Calculated properties

Task: estimate the PBE0-D3(BJ)/SMD//B3LYP-D4 result for the aqueous cleavage of the Si-H bond of SiH(CH3)2-H (a cluster model of hydrogen-rich SiC or SiCO) by F⁻ (3 extra explicit H2O, [etchant] = 1 M, associative pathway) (remark: this method missed its lab check).
Answer: Gibbs energy barrier at 25 °C (largest rise from the reactants or any minimum reached first) 98.8 kJ/mol and log10 of the Eyring rate per bond in s⁻¹ (25 °C, 1 mol/L of etchant) -4.5

Q: What does ωB97M-V//ωB97X-D3(BJ) give for the gas-phase dissociative ionization e⁻ + Si(OMe)3(acac) → Si(OMe)2(acac) + OCH3⁺ (rearranged) + 2 e⁻ (acac: acetylacetonato) (remark: not checked against measurements)?
A: The thermochemical threshold energy at 0 K is 10.19 eV.

Task: estimate the DFT-r2SCAN result for a Zn atom (with a share of the trapped electrons; neighbours O at 2.00, 2.08 and 2.24 Å; nearest metal Zn at 2.42 Å; 2.84 Å from the defect) at an O vacancy holding one H (charge -1; as H on metal; the missing O was bonded to 1 Ga and 2 Zn; nearest metals Ga at 1.7 Å, Zn at 2.0 Å, Zn at 2.3 Å, Zn at 2.8 Å and Ga at 3.6 Å) in amorphous Ga-Zn mixed oxide with a molar Ga-to-Zn ratio of 1:1 (remark: a learned potential made the glass; it may ionize in a larger cell; metals trap two of the electrons).
Answer: gain of s electrons in the atom's sphere (relative to the same atom without the defect) 0.10

Task: estimate the rev-vdW-DF2 result for SiHCl2 adsorbed on a silicon-terminated TaSi2(10-12) slab precovered with 7.9 bromine atoms per nm² (slab cell with a surface area of 1.53 nm²) (remark: the surface itself rearranges; the layer rearranges into a higher form than its reference, and a lower one may exist; the layer has a lower arrangement that the search missed; may include a further rebuilding of the surface).
Answer: net Bader charge on the adsorbate -0.07 e, work function change on adsorption 0.01 eV and highest harmonic wavenumber of the adsorbate 2198 cm-1

Q: What does r2SCAN+rVV10 give for the etch step (*O)SiF3 + H(g) → *OH + SiF3(g) (H• breaking the last Si-O back bond, from the O side; once the site has reacted with 1 HF) on α-quartz SiO2(0001) slab at a geminal hydroxyl coverage of 9.7 OH/nm² (A_cell = 1.44 nm²)?
A: The change in the cell's outward dipole (after the step, with any gaseous product gone, from the surface before the step) is 0.05 e Å.

Q: What does DD-r2SCAN give for Ge on Si's site next to Se on Si's site in diamond cubic Si (Fd-3m) (net spin 1 μB at charge +1 and 0 μB at charge 0) (remark: such values missed their lab check)?
A: The relaxation energy (charge +1, from the geometry of charge 0) is 0.02 eV, the Huang Rhys factor (charge +1, from the geometry of charge 0) is 0.55, the effective phonon energy (charge +1, along the +1/0 configuration coordinate) is 35 meV, the relaxation energy (charge 0, from the geometry of charge +1) is 0.02 eV, the Huang Rhys factor (charge 0, from the geometry of charge +1) is 0.55 and the effective phonon energy (charge 0, along the +1/0 configuration coordinate) is 34 meV.

Task: estimate the DD-PBE0 result for interstitial H in amorphous In-Ga-Mg oxide (In:Ga:Mg = 1:1:1) (154-atom sample no. 1, Fermi level at the conduction band minimum, against ½H2) (remark: a learned potential made the glass; the activation energy is too high, to judge by measurements on In-Ga-Zn oxides; corrected for the glass's own relaxation).
Answer: lowest formation energy plus long-range migration barrier (charge +1) 1.14 eV

Q: What does binary-encounter-Bethe (BEB) theory on G0W0 levels//ωB97X-D3(BJ) give for gaseous InHMe (name: hydrido(methyl)indium) (remark: not checked against measurements)?
A: The total electron-impact ionization cross section at 8 eV is 0.137 Å², the total electron-impact ionization cross section at 10 eV is 0.551 Å², the total electron-impact ionization cross section at 12 eV is 1.17 Å², the total electron-impact ionization cross section at 15 eV is 2.25 Å², the total electron-impact ionization cross section at 20 eV is 4.13 Å² and the total electron-impact ionization cross section at 30 eV is 6.52 Å².

Task: estimate the RPBE//r2SCAN+rVV10 result for the reaction GeCl4(g) → GeCl3* + Cl* (dissociative adsorption; GeCl3 goes to the Ge rest atom and Cl to the Ge adatom) at an adatom and the nearest rest atom (bare Ge and bare Ge) on clean Ge(111)-(2×2) with adatoms (in-plane supercell area 1.66 nm²) (remark: not checked against measurements).
Answer: adsorption energy before reaction (negative if bound) 0.50 eV and reaction energy (from the separated reactants to the product) -0.97 eV

Q: What does r2SCAN+rVV10 give for the reaction WF6 → WF5* + F* (dissociative adsorption) on adsorbate-free InP(110) (in-plane supercell area 1.47 nm²) (remark: not checked against measurements)?
A: The adsorption energy before reaction (negative if bound) is -0.86 eV and the reaction energy (from the separated reactants to the product) is -0.47 eV.

Task: estimate the r2SCAN+rVV10 result for the band of the symmetric N-H stretch of NH2 bonded to Hf (3 modes per cell) at the reacting site after the step N-HfCl(NH2)2* + NH3 → N-Hf(NH2)3* + HCl (earlier: HfCl4 binds at N-H and loses Cl as HCl, then NH3 replaces the grafted group's Cl with NH2, releasing HCl (twice)) on (0001) face of beta-Si3N4 carrying 6.0 NH2 sites and 6.0 NH sites per nm² (1.5 nm² per periodic cell) (remark: such values missed their lab check in r2SCAN+rVV10; the product may have lower forms).
Answer: harmonic wavenumber (intensity-weighted mean) 3475 cm-1, anharmonic wavenumber (Morse estimate) 3316 cm-1 and harmonic wavenumber with D in place of H 2513 cm-1

Task: estimate the TASK result for interstitial C near the interface of SiO2 on 4H-SiC(1-100) (5.1 Å into the amorphous SiO2 from interface 2, bonded to 1 O + 1 Si at charge +2, bonded to 1 O + 2 Si at charge -2) (remark: one site in one model; a metastable level in HSE06; includes a wider rearrangement of the stack; the defect moves or rebonds away from this site; not converged with the cell's size; the same calculation in HSE06 missed its lab check).
Answer: transition level above valence band of 4H-SiC (+2/+1) 1.12 eV

Q: What does DFT-HSE06 give for interstitial O in amorphous In-Ga-Zn oxide (In:Ga:Zn = 3:2:1) (remark: a learned potential made the glass; not checked against measurements, and a related check on crystals missed)?
A: The standard deviation over sites of the transition level (0/-2) is 0.20 eV and the standard deviation over sites of the transition level above valence band (0/-2) is 0.20 eV.

Task: estimate the DD-PBE0 + transition-state theory with r2SCAN prefactors result for oxygen vacancy in 3:1:2 amorphous In-Ga-Zn oxide (In:Ga:Zn cation ratio) (168-atom cell, configuration 3) (remark: a learned potential made the glass; not checked against measurements; corrected for the glass's own relaxation).
Answer: log10 of the defect's diffusivity in cm²/s (at 300 °C, Fermi level at the conduction band minimum, with trapping at charge 0) -14.0

Q: What does HSE06-D3(BJ)//r2SCAN+rVV10 give for the etch step (*Ge)(*GeH)(*Si)Si(OH) + H2O(g) → (*Ge)(*Si)Si(OH)2 + *GeH2 (H2O breaking the Si-Ge dimer bond) on dimerized Si0.5Ge0.5(100)-(2×1) with all dimer atoms singly capped by hydrogen (1.22 nm² surface cell, reaction at Si breaking its 2.46 Å bond, initial-state bond distances 1.66 Å (O), 2.36 Å (Si), 2.40 Å (Ge) and 2.46 Å (Ge)) (remark: not checked against measurements; one random arrangement of the alloy)?
A: The adsorption energy before reaction (negative if bound) is -0.50 eV.

Q: What does DFT-r2SCAN give for a Zn atom (neighbours O at 1.95, 1.96, 1.99 and 2.05 Å; nearest metal Zn at 2.82 Å; 4.84 Å from the defect) at an O vacancy with one H 3.3 Å away (charge 0; as H on metal; the missing O was bonded to 4 Zn; the metals nearest to the vacant site are In at 1.8 Å, Zn at 2.0 Å, Zn at 2.1 Å, In at 2.5 Å and Zn at 3.4 Å) in amorphous In-Zn mixed oxide with a molar In-to-Zn ratio of 1:5 (remark: a learned potential made the glass; it may ionize in a larger cell; this form is never the stable one in HSE06)?
A: The net s spin on the atom (in its PAW sphere) is 0.003 electrons, the net p spin on the atom (in its PAW sphere) is 0.003 electrons and the net d spin on the atom (in its PAW sphere) is 0.002 electrons.

Task: estimate the DFT-HSE06 result for V_O defect in the interface region of HfO2 on Ge(001) (3.5 Å into the amorphous HfO2 from interface 2, the lower (001) face of Ge against HfO2, at a site bonded to 3 Hf, Fermi level at the VBM of Ge, against O2 molecules) (remark: one site in one model; a lower structure may be missing; not checked against measurements).
Answer: formation energy (charge +2) 2.22 eV

Q: What does harmonic transition-state theory on optB88-vdW//rev-vdW-DF2 give for the reaction Al(EtCp)(CH3)2* → Al(EtCp)(CH3)* + CH3* on Al/Ir-terminated IrAl(110) (remark: the same calculation in rev-vdW-DF2 missed its lab check on barriers; an adsorbate's ring lies on the surface, and has nearly left its metal)?
A: The log10 of the forward rate constant in s⁻¹ (200 °C) is 9.5, the log10 of the forward rate constant in s⁻¹ (300 °C) is 10.1, the log10 of the forward rate constant in s⁻¹ (400 °C) is 10.6 and the log10 of the backward rate constant in s⁻¹ (300 °C, per site at unit coverages) is 5.9.

Task: estimate the ωB97M-V/SMD//B3LYP-D4 with no outer waters result for [MoOF(OH)3(H2O)]⁻ dissolved in water (spin doublet, distorted octahedral coordination).
Answer: spin population on Mo 0.97

Task: estimate the r2SCAN with HSE06 band edges + a hydrogenic model with r2SCAN's band mass result for cadmium-site gadolinium (GdCd) in zincblende CdS (under the most favourable growth conditions for the dopant, Δμ_Gd = -3.53 eV and Δμ_Cd = 0 eV relative to the elemental phases) (remark: the guest's 4f shell is frozen; not checked against measurements).
Answer: formation energy with Fermi level at valence band top (charge 0) 1.19 eV

Q: What does PBEsol ΔSCF on r2SCAN+rVV10 geometries give for a C atom (bonded to 3 H and C; one of 2 alike) of intact adsorbed ZnEt2 on a-HfO2 with F coverage of 6.7 nm⁻² (adsorbed at an areal density of 0.84/nm²) (remark: its lab check passed, but had no case like this; one small patch, and a learned potential made the glass; the surface is metastable, as it has a lower form; a bond of the surface opens)?
A: The core-level C 1s binding energy (from the vacuum level of the adsorbate-free surface, calibrated to one measured line) is 289.97 eV.

Q: What does rev-vdW-DF2 give for a bilayer of α-In2Se3-type Al2Te3 (fourfold side down) in AbBcA CbBaC stacking (stacking notation starts at the bottom, capitals mark anions) (remark: not checked against measurements; rough, as the gap is nearly or fully closed)?
A: The valence band maximum relative to the vacuum above is -5.702 eV and the conduction band minimum relative to the vacuum above is -5.684 eV.

Task: estimate the DFT-r2SCAN result for Bi on Zr's site in monoclinic ZrO2 (P21/c) (net spin 1 μB at charge 0 and 0 μB at charge -1) (remark: one charge is never the lowest (negative U); the host also self-traps holes; such barriers missed their lab check, and real ones can be far lower).
Answer: classical capture barrier from the configuration-coordinate curves (hole capture at charge -1) 0.11 eV and Marcus capture barrier (hole capture at charge -1) 0.07 eV

Task: estimate the r2SCAN with semicore states result for a Ga atom (bonded to 4 O at 1.81 to 1.87 Å) (the lower in coupling of 2 such) in amorphous InGaZnO_x (In/Ga/Zn molar ratio 1/3/2) (sample 8, generated by quenching, no defect introduced) (remark: such values missed their lab check; a learned potential made the glass).
Answer: quadrupole coupling C_Q of ⁷¹Ga -15.5 MHz